{"compound": "trigonal Zn2Hg4S3Te3", "space_group": "P3m1, no. 156", "method": "DFT-PBE", "remark": "doubtful: it includes the strain energy of another functional's geometry", "enthalpy of formation [eV per atom]": -0.28}